DFT results

TPSSh gives RbGaGeBr2Cl4 (space group C2, #5) (remark: doubtful: it includes the strain energy of another functional's geometry) a ΔH_mix relative to RbGaGeBr6 (P312) and RbGaGeCl6 (P312) of 0.455 meV atom⁻¹.